PdAu2Sn6 (C2/m), (100) surface, 5.0 Å film / PBEsol / surface energy per unit area: 0.72 J m-2
Mg5In2Ga (I4/mmm, No. 139), (100) surface, 4.5 Å thick film / r2SCAN / surface energy per unit area: 0.64 J m-2
Y3FeAl3Sn2 (P-62m), (10-10) surface, 6.2 Å film / r2SCAN / surface energy per unit area: 1.16 J m-2
Pt4Cu3Al (C2/m, No. 12), (100) surface, 7.9 Å thick film / r2SCAN / surface energy per unit area: 2.00 J m-2
Ba8Au2P (C2/m, No. 12), (100) surface, 6.6 Å thick film / PET-OMAD-S (machine-learned potential) / surface energy per unit area: 0.17 J m-2
CaTaGe (P4/nmm), (101) surface, 10.8 Å film / PET-OMat-S (machine-learned potential) / surface energy per unit area: 1.45 J m-2
Pt7AlGe2 (I4/mmm), (100) surface, 7.9 Å film / HSE06 (remark: doubtful: it includes the strain energy of another functional's geometry) / surface energy per unit area: 1.58 J m-2
PbFCl-type yttrium oxychloride, (100) surface, 5.8 Å thick film / LDA (remark: doubtful: it includes the strain energy of another functional's geometry) / surface energy per unit area: 1.12 J m-2
WRh (P4/mmm, No. 123), (110) surface, 9.7 Å thick film / r2SCAN+rVV10 (remark: doubtful: it includes the strain energy of another functional's geometry) / surface energy per unit area: 3.68 J m-2
ordered AgTe0.5SSe0.5 (Cmc2_1, No. 36), (010) surface, 12.6 Å thick film / PBEsol / surface energy per unit area: 0.05 J m-2
Sc2MnFeCGe2 (Cm, No. 8), (010) surface, 3.7 Å thick film / PET-OMat-S (machine-learned potential) / surface energy per unit area: 1.71 J m-2
CsAgBr2 (P4/nmm, No. 129), (100) surface, 10.4 Å thick film / PBEsol / surface energy per unit area: 0.16 J m-2